Calculated properties

Within TASK, a Si vacancy near the interface of pseudomorphic Si0.5Ge0.5 on Si(001) (2.0 Å into the Si from interface 1, at a site bonded to 4 Si) (remark: one site in one model; shallow levels aren't counted; a nearby site is lower; a lower state of another sort isn't counted) is found to have a most stable defect charge state with the Fermi energy at the valence-band maximum of Si0.5Ge0.5 of 0.00 e and a q (EF at Si0.5Ge0.5 CBM) of -2 e.